Simulation summary

m-HfO$_{2}$ ($\bar{1}$11) slab in vacuum (P21/c, 6 cation layers), H$_{2}$O-covered faces (2 per face), doped with 2 Y on Hf sites and 1 O vacancy per 44 Å² cell, dopants at the film center / PBEsol on r2SCAN+rVV10 geometries (remark: not checked against measurements; sensitive to the arrangement of H) / abs. change in face-to-face E$_{vac}$ offset (doped vs. undoped) 0.45 eV